Calculations on MnLaAsO6 [P312] (with the lattice vectors of LaMnSbO6) with DFT-HSE06 (remark: without LO-TO splitting) yield a maximum zone-center phonon frequency (no LO-TO splitting) of 696 1/cm.

With PET-OMat-S (machine-learned potential), we obtain for Ag2Hf [P4/nmm] a volume per atom of 19.4 Å^3/atom.

Calculations on Cd4SSe2Te [I-42m] with N12 yield an average electron effective mass of 0.07 m0.

With DFT-HSE06, we obtain for ZnHg2Te3 [I212121] a DOS within ~0.4 eV of EF of 0.046 states/eV per atom.